DFT results

According to PET-OMAD-S+D3(BJ) (machine-learned potential), Sn2S3Se in P21/m has a volume of 21.7 Å^3/atom.
According to PBE, a 2D form of ordered FeS0.5Se0.5 (uniaxially strained by +3% along a shortest lattice vector, transverse dimensions unchanged) (remark: doubtful: the k-mesh, or the interpolation on it, may be too coarse) has an electron work function of 4.61 eV.